DFT results

According to MACE-MPA-0 (machine-learned potential), Al₄Co₅ intermetallic [No. 139] has a wavenumber of the lowest-lying optical phonon at the Brillouin zone centre (negative if imaginary) of -89.40 cm-1.

At the MACE-MPA-0 (machine-learned potential) level, SrP2PtO6 [R-3m] shows a wavenumber of the lowest-lying optical phonon at the Brillouin zone centre (negative if imaginary) of -58.36 cm-1.

According to MACE-MPA-0 (machine-learned potential), Rh₂CoPtAl₄ intermetallic [No. 166] has a wavenumber of the lowest-lying optical phonon at the Brillouin zone centre (negative if imaginary) of 101.7 cm-1.

According to PET-OMat-S (machine-learned potential), Lu₃Pb₇ intermetallic [No. 65] has a wavenumber of the lowest-lying optical phonon at the Brillouin zone centre (negative if imaginary) of 24.41 cm-1.

According to PET-OMat-S (machine-learned potential), Rb₃MnH₆ (rubidium manganese hydride) [No. 225] has a wavenumber of the lowest-lying optical phonon at the Brillouin zone centre (negative if imaginary) of 67.88 cm-1.

At the SevenNet-0 (machine-learned potential) level, ZrPt₂Ga intermetallic [No. 131] shows a wavenumber of the lowest-lying optical phonon at the Brillouin zone centre (negative if imaginary) of -41.84 cm-1.

According to LDA, U₂CoC₂ (uranium cobalt carbide) [No. 139] has a wavenumber of the lowest-lying optical phonon at the Brillouin zone centre (negative if imaginary) of 82.95 cm-1.

According to PET-OMAD-S (machine-learned potential), TlCuSnTe₃ (thallium copper tin telluride) [No. 11] has a wavenumber of the lowest-lying optical phonon at the Brillouin zone centre (negative if imaginary) of 21.38 cm-1.

At the r2SCAN level, Pb₃Cd₃S₂Se₄ [No. 164] shows a wavenumber of the lowest-lying optical phonon at the Brillouin zone centre (negative if imaginary) of 31.05 cm-1.

At the rVV10 level, C₂H₆N₁₀S₂ [No. 2] (at 3 GPa) shows a wavenumber of the lowest-lying optical phonon at the Brillouin zone centre (negative if imaginary) of 109.7 cm-1.

At the PET-MAD-S 1.6 (machine-learned potential) level, MgHfNbAg intermetallic [No. 99] shows a wavenumber of the lowest-lying optical phonon at the Brillouin zone centre (negative if imaginary) of 84.85 cm-1.

According to SG4, HgGaSbTe [R3m] has a wavenumber of the lowest-lying optical phonon at the Brillouin zone centre (negative if imaginary) of 25.50 cm-1.

According to PET-OMAD-S (machine-learned potential), B₅Al₃N₄As₄ [No. 160] has a wavenumber of the lowest-lying optical phonon at the Brillouin zone centre (negative if imaginary) of -95.27 cm-1.

According to PET-OMat-S (machine-learned potential), Ru2CoPt4Al [P4/mmm] (remark: not the ground state) has a wavenumber of the lowest-lying optical phonon at the Brillouin zone centre (negative if imaginary) of 74.43 cm-1.

At the PET-MAD-S 1.6 (machine-learned potential) level, TaNb₄W₅ intermetallic [No. 123] shows a wavenumber of the lowest-lying optical phonon at the Brillouin zone centre (negative if imaginary) of 41.09 cm-1.

At the PET-MAD-S 1.6 (machine-learned potential) level, Pb₃SSe₂ [No. 164] shows a wavenumber of the lowest-lying optical phonon at the Brillouin zone centre (negative if imaginary) of 39.78 cm-1.

At the PET-OMat-S (machine-learned potential) level, Sc2AgLi [Cmcm] shows a wavenumber of the lowest-lying optical phonon at the Brillouin zone centre (negative if imaginary) of 53.20 cm-1.

According to PET-MAD-S 1.6+D3(BJ) (machine-learned potential), C6H8N2 [P21/c] (at 4.5 GPa) has a wavenumber of the lowest-lying optical phonon at the Brillouin zone centre (negative if imaginary) of 98.45 cm-1.

According to PBEsol, Re3Pt12Cu [P4/mmm] has a wavenumber of the lowest-lying optical phonon at the Brillouin zone centre (negative if imaginary) of 47.46 cm-1.

At the MACE-MPA-0 (machine-learned potential) level, MnPd3Cu4 [Immm] shows a wavenumber of the lowest-lying optical phonon at the Brillouin zone centre (negative if imaginary) of 90.23 cm-1.

At the PET-OMat-S (machine-learned potential) level, Fe₂PtPd₃Ir₂ intermetallic [No. 47] shows a wavenumber of the lowest-lying optical phonon at the Brillouin zone centre (negative if imaginary) of 77.67 cm-1.

At the MACE-MPA-0+D3(BJ) (machine-learned potential) level, LiCd₂AlTe₄ (lithium cadmium aluminum telluride) [No. 121] shows a wavenumber of the lowest-lying optical phonon at the Brillouin zone centre (negative if imaginary) of 36.98 cm-1.

According to PBEsol, ZrSiS [No. 129] (under biaxial strain of -3% in the (110) plane, other dimensions fixed) has a wavenumber of the lowest-lying optical phonon at the Brillouin zone centre (negative if imaginary) of 138.5 cm-1.

According to r2SCAN, SrLa₄Mg intermetallic [No. 123] has a wavenumber of the lowest-lying optical phonon at the Brillouin zone centre (negative if imaginary) of 37.33 cm-1.